r²SCAN+rVV10 predicts that CrKP2Se7 (C2) has a ΔE to next VB (same spin) of 0.05 eV.